LaCo5P3 (Cmcm) by DFT (r2SCAN) => P 3p electron count per atom (filled states) 3.7, DOS-weighted average of E − EF over occupied P 3p states -5.15 eV
BaSrZnN2 (I4mm) by DFT (r2SCAN) => Ba 5p electron count per atom (filled states) 5.9, barycentre of the filled part of the Ba 5p band referenced to the valence band edge Ev -12.13 eV, Zn 3d electron count per atom (filled states) 9.9, barycentre of the filled part of the Zn 3d band referenced to the valence band edge Ev -6.95 eV, N 2p electron count per atom (filled states) 4.7, barycentre of the filled part of the N 2p band referenced to the valence band edge Ev -1.57 eV
Au₇ZnIn₂Sb₂ (I4/mmm, #139) by DFT (r2SCAN) => In 5p electron count per atom (filled states) 2.0, DOS-weighted average of E − EF over occupied In 5p states -3.20 eV, Sb 5s electron count per atom (filled states) 1.9, DOS-weighted average of E − EF over occupied Sb 5s states -9.27 eV, Sb 5p electron count per atom (filled states) 3.3, DOS-weighted average of E − EF over occupied Sb 5p states -3.46 eV
C13H9F4I2NOS (P21) by r2SCAN+rVV10 => N 2p electron count per atom (filled states) 4.2, barycentre of the filled part of the N 2p band referenced to the valence band edge Ev -4.83 eV, S 3p electron count per atom (filled states) 2.6, barycentre of the filled part of the S 3p band referenced to the valence band edge Ev -4.97 eV, I 5p electron count per atom (filled states) 4.8, barycentre of the filled part of the I 5p band referenced to the valence band edge Ev -1.84 eV
La2AgAl3 (Fmmm) by DFT (r2SCAN) => Al 3p electron count per atom (filled states) 2.3, DOS-weighted average of E − EF over occupied Al 3p states -1.87 eV
Zr₂Ni₉Al (P4/mmm, #123) by DFT (r2SCAN) => Zr 4d electron count per atom (filled states) 3.3, DOS-weighted average of E − EF over occupied Zr 4d states -3.13 eV, Ni 3d electron count per atom (filled states) 8.9, DOS-weighted average of E − EF over occupied Ni 3d states -1.98 eV, Al 3p electron count per atom (filled states) 2.5, DOS-weighted average of E − EF over occupied Al 3p states -4.23 eV
Rh2TiIn (Fm-3m) by DFT (r2SCAN) => In 5p electron count per atom (filled states) 2.3, DOS-weighted average of E − EF over occupied In 5p states -3.90 eV
TaIrGa (P-6m2) by DFT (r2SCAN) => Ta 5d electron count per atom (filled states) 4.0, DOS-weighted average of E − EF over occupied Ta 5d states -2.81 eV, Ir 5d electron count per atom (filled states) 7.9, DOS-weighted average of E − EF over occupied Ir 5d states -3.39 eV, Ga 4s electron count per atom (filled states) 1.1, DOS-weighted average of E − EF over occupied Ga 4s states -7.50 eV